First-principles data

1. La4Y4Sc7AlO24 [P1]: r2SCAN formation energy -3.80 eV atom⁻¹
2. Co3Ag3Sb4 [No. 143]: r2SCAN+rVV10 cell volume per atom 17.9 Å³/atom